Computed values

Task: estimate the DFT-PBEsol result for a (1 0 0)-oriented tetragonal Ga5Mn2Ti surface (#139) (t_film = 7.6 Å).
Answer: work function 4.50 eV

Q: What does HSE06+D3 give for monoclinic ordered InSe0.75S0.25 (#6)?
A: The lattice constant a is 6.908 Å, the lattice constant b is 3.988 Å, the lattice constant c is 8.805 Å, the density is 5.163 g/cm³, the mean distance to the nearest neighbour is 2.594 Å and the β of the conventional cell is 105.1 °.

Q: What does DFT-HSE06 give for the (0001) surface of NpBr3 (P63/m) (4.4 Å film)?
A: The net moment is 1.00 μB/atom.

Task: estimate the DFT (LDA) result for a (10-10)-oriented hexagonal SnNiY surface (#189) (t_film = 6.2 Å).
Answer: density of states within about 0.2 eV of the Fermi level 0.848 states/eV per atom

Q: What does DFT-HSE06 give for a (1 0 0)-oriented tetragonal Sn2BeMgAs4 surface (#82) (t_film = 14.4 Å)?
A: The calculated smallest direct gap is 1.513 eV.

Q: What does r2SCAN+D3(BJ)-ATM give for NbSiC2 (Pmn21)?
A: The volume is 12.1 Å³/atom.

Q: What does EV93 give for rutile TiO2?
A: The calculated widest gap near the Fermi level is 2.008 eV and the calculated gap between filled and empty levels is 2.008 eV.
Measurements on it find a band gap of 3.0 eV (rutile).

Task: estimate the DFT-PBEsol result for orthorhombic CoIrNiW (#40).
Answer: mean distance from Ni to its 12 nearest neighbours 2.601 Å

Q: What does r2SCAN+SOC give for a (1 1 0)-oriented tetragonal Co3Ir4Ru surface (#123) (t_film = 3.7 Å)?
A: The density of states within about 0.2 eV of the Fermi level is 0.909 states/eV per atom, the largest spin moment on one atom is 2.084 μB and the largest orbital moment on one atom, in size is 0.104 μB.

Q: What does r2SCAN+D3(BJ)-ATM+SOC give for a gold-on-zinc substitution (Au_Zn) (next to 4 Ca and 4 Sr) in tetragonal ordered Sr0.5Ca1.5Zn (#99) (substituted fraction x = 1/8)?
A: The substitution energy is -1.23 eV.

Q: What does DFT-r2SCAN give for a (1 1 0)-oriented tetragonal Ni4Pt5 surface (#139) (t_film = 17.0 Å)?
A: The work function is 5.33 eV.

Task: estimate the DFT-r2SCAN result for a neutral H vacancy in CsRbHCl (R3m) (28-atom cell).
Answer: mean outward shift of the defect site's first shell of neighbours 0.129 Å and largest shift of a host atom 0.140 Å

Q: What does DFT-HSE06 give for a cadmium-on-gallium substitution (Cd_Ga) (9-fold site) in orthorhombic Ga3Co2Ca (#63) (substituted fraction x = 1/12)?
A: The density of states within about 0.4 eV of the Fermi level is 0.415 states/eV per atom.

Task: estimate the r2SCAN+SOC result for a (1 1 0)-oriented tetragonal BiNbZr2 surface (#123) (t_film = 7.8 Å).
Answer: density of states within about 0.2 eV of the Fermi level 1.074 states/eV per atom

Q: What does PET-OMat-S (machine-learned potential) give for Co8NiAg (P3m1)?
A: The energy of formation is 0.11 eV/atom.

Task: estimate the SevenNet-l3i5 (machine-learned potential) result for neutral interstitial indium (In_i) in cubic In2Sc6O (#225) (36-site supercell, all Δμ = 0 relative to the elemental phases).
Answer: defect formation energy 2.22 eV

Q: What does DFT-r2SCAN give for a zinc-on-mercury substitution (Zn_Hg) (next to 4 Te) in trigonal HgCd2SeTe2 (#156) (12.5% Zn substitution)?
A: The calculated gap between filled and empty levels is 0.052 eV.

Q: What does BEEF-vdW give for a (0 1 0)-oriented orthorhombic GeO2 surface (#33) (t_film = 14.3 Å)?
A: The ionization energy is 8.22 eV.

Q: What does DFT-PBEsol give for a hafnium-on-tungsten substitution (Hf_W) in tetragonal Cr2WNb (#123) (substituted fraction x = 1/8)?
A: The density of states within about 0.4 eV of the Fermi level is 0.715 states/eV per atom.

Q: What does MACE-MPA-0 (machine-learned potential) give for a lead-on-indium substitution (Pb_In) (site 1 of 2) in monoclinic In2BaO4 (#11) (substituted fraction x = 1/8)?
A: The substitution energy is 1.79 eV.

Task: estimate the r2SCAN+rVV10 result for a (0 0 1)-oriented monoclinic IrFe2 surface (#12) (t_film = 17.5 Å).
Answer: work function 4.84 eV

Q: What does SCAN+rVV10 give for a neutral manganese-on-selenium antisite (Mn_Se) in trigonal NiMnSe2O8 (#164) (36-site supercell) (remark: not the ground state)?
A: The net spin moment of the cell is 22 μB and the largest spin moment on one atom is 4.546 μB.

Q: What does MACE-MPA-0 (machine-learned potential) give for Fe substituting for Rh in YbRh2Si2 (I4/mmm) (1 in 10)?
A: The substitution energy is 1.23 eV.

Task: estimate the PET-OMAD-S (machine-learned potential) result for trigonal Ag3Li2Lu (#164) (remark: doubtful: the cell and its end members may not have kept one structure).
Answer: energy of mixing from LuAg5 and LuLi5 in the C2/m structure -161.0 meV/atom